Computed values

Ge6Si5C [Pm], P substituting for Si (site 2 of 5), 1 in 10 by HSE06 -> substitution energy 0.22 eV
KBaSb [F-43m], Te substituting for Sb, 1 in 8 by LDA (remark: doubtful: it includes the strain energy of another functional's geometry) -> substitution energy -0.72 eV
Ag₂CuSiS₄ [I4̄, No. 82], substitutional antimony impurity at the copper site (SbCu), 1 of 4 replaced by LDA (remark: doubtful: it includes the strain energy of another functional's geometry) -> substitution energy 0.57 eV
RbSe [P31m, No. 157], substitutional cesium impurity at the rubidium site (CsRb) (site 1 of 2), 1 of 18 replaced by PET-MAD-S 1.6 (machine-learned potential) -> substitution energy 0.00 eV
Ti₄RuNi₃ [P4/mmm, No. 123], substitutional platinum impurity at the nickel site (PtNi) (site 2 of 3), 1 of 12 replaced by r²SCAN -> substitution energy -1.09 eV
Ti3AuC [Pm-3m], Si substituting for C, 1 in 8 by MS-B86bl (remark: doubtful: it includes the strain energy of another functional's geometry) -> substitution energy 4.85 eV
C11b Ti₂Pd, substitutional bismuth impurity at the palladium site (BiPd), 1 of 9 replaced by PET-MAD-S 1.6 (machine-learned potential) -> substitution energy 1.44 eV
Pd₄Ag₅ [C2/m, No. 12], substitutional copper impurity at the palladium site (CuPd) (next to 8 Ag and 4 Pd), 1 of 16 replaced by r²SCAN+SOC (remark: doubtful: it includes the strain energy of another functional's geometry) -> substitution energy 0.23 eV
LuCuO₂ [P6₃/mmc, No. 194], substitutional strontium impurity at the lutetium site (SrLu), 1 of 8 replaced by r²SCAN -> substitution energy 3.48 eV
LaNiBi [P6₃/mmc, No. 194], substitutional indium impurity at the bismuth site (InBi), 1 of 12 replaced by PET-OMat-S (machine-learned potential) -> substitution energy 0.77 eV
kesterite copper zinc germanium sulfide [I4̄, No. 82], substitutional phosphorus impurity at the zinc site (PZn), 1 of 5 replaced by PBEsol -> substitution energy 3.49 eV
cubic hafnium(IV) nitride, substitutional chromium impurity at the hafnium site (CrHf), 1 of 12 replaced by r²SCAN+rVV10 -> substitution energy 4.45 eV
ordered Ge₀.₆Si₀.₄ [I4̄m2, No. 119], substitutional tin impurity at the silicon site (SnSi) (site 1 of 2), 1 of 20 replaced by PBEsol -> substitution energy 0.25 eV
RbH₃O₂ [Cmc2₁, No. 36], substitutional cesium impurity at the rubidium site (CsRb), 1 of 6 replaced by LDA (remark: doubtful: it includes the strain energy of another functional's geometry) -> substitution energy 0.03 eV
WSnS₂Se₂ [P6̄m2, No. 187], substitutional lead impurity at the tin site (PbSn), 1 of 4 replaced by LDA (remark: doubtful: it includes the strain energy of another functional's geometry) -> substitution energy 0.05 eV
SnAl4O7 [Pmn21], S substituting for O (site 4 of 4), 1 in 28 by r²SCAN (remark: doubtful: the cell isn't fully relaxed) -> substitution energy 4.18 eV